crystal & space group & case & method & remark & density of states within about 0.4 eV of the Fermi level [states/eV per atom] \\
\hline
tetragonal MgPt$_{2}$In & I4/mmm & neutral magnesium vacancy, 32-site supercell & r²SCAN+SOC & - & 0.264 \\
W6As11Br & Cm & - & vdW-DF3-opt1 & - & 0.492 \\
rhombohedral Sc$_{2}$IrNi$_{3}$ & R$\bar{3}$m & neutral scandium vacancy, 24-site supercell & r²SCAN+rVV10 & - & 0.836 \\
Ag7Al & P4/mmm & Ge substituting for Al, 1 in 4 & r²SCAN+rVV10 & - & 0.276 \\
trigonal NbMo$_{3}$SSe$_{7}$ & P3m1 & - & r²SCAN+rVV10 & - & 0.207 \\
orthorhombic Cr$_{2}$CuC & Pmmn & - & DFT (LDA) & doubtful: the average over energy may be far from the value at the Fermi level itself, and can even change the other way & 0.912 \\
MoCrC2 & P63/mmc & - & DFT-PBEsol & - & 0.574 \\
hexagonal La$_{3}$HfSb$_{5}$ & P6$_{3}$/mcm & neutral antisite antimony on the hafnium sublattice, 36-site supercell & DFT (r2SCAN) & - & 0.310 \\
monoclinic Pt$_{11}$Al$_{5}$ & P2/m & - & HISS & - & 0.269 \\
tetragonal TaWMo$_{2}$ & P4/mmm & neutral antisite tantalum on the tungsten sublattice, 32-site supercell & DFT (r2SCAN) & - & 0.463 \\
triclinic HfTaSe$_{2}$Te$_{2}$ & P$\bar{1}$ & neutral antisite selenium on the tellurium sublattice (next to 1 Hf and 2 Ta), 24-site supercell & optPBE-vdW & - & 0.475 \\
tetragonal Pt$_{9}$InSn$_{2}$ & P4/mmm & neutral platinum vacancy (site 3 of 4), 24-site supercell & hybrid DFT (HSE06) & - & 0.424 \\
BaNb7O9 & P4/mmm & Se substituting for O (site 1 of 4), 1 in 18 & r²SCAN+rVV10 & - & 0.230 \\
hexagonal V$_{4}$ZnC$_{2}$S & P$\bar{6}$m2 & neutral zinc vacancy, 32-site supercell & DFT (LDA) & - & 0.688 \\
monoclinic Sn$_{3}$Si$_{5}$C$_{3}$Ge$_{5}$ & Pm & substitutional antimony on the germanium site (site 1 of 5), 1-in-10 replacement & DFT-PBEsol & - & 0.162 \\
orthorhombic Pt$_{5}$Al$_{3}$ & Pbam & substitutional thallium on the aluminum site (next to 2 Al and 10 Pt), 1-in-12 replacement & MS1 & - & 0.286 \\
BaCaPtAl & R3m & La substituting for Ba, 1 in 7 & DFT-PBEsol & - & 0.898 \\
monoclinic Ba$_{3}$Ga$_{4}$Si$_{2}$ & C2/m & - & SOGGA & - & 0.509 \\
MgCd5Hg2Te8 & Pm & neutral Te vacancy (site 5 of 8), 32-atom cell & DFT (LDA) & - & 0.254 \\
tetragonal Mg$_{12}$RhIn$_{3}$ & P4/mmm & - & hybrid DFT (HSE06) & - & 0.377 \\
tetragonal Sc$_{3}$Ir$_{2}$Sn & P4/mmm & neutral iridium vacancy, 24-site supercell & optPBE-vdW & - & 0.618 \\
trigonal IrGe$_{4}$ & P3$_{1}$21 & substitutional scandium on the iridium site, 16.7% Sc doping & DFT (LDA) & - & 0.327 \\
cubic WPdNi$_{4}$ & F$\bar{4}$3m & neutral tungsten vacancy, 24-site supercell & hybrid DFT (HSE06) & - & 0.561 \\
tetragonal CaLa$_{2}$Zn & P4/mmm & - & DFT (r2SCAN) & - & 1.131 \\